| formula | theory | energy relative to the starting structure [eV] |
|---|---|---|
| Si: the Si(001) surface with 1 B and 1 C added, structure ea79cd | PBEsol | -1.89 |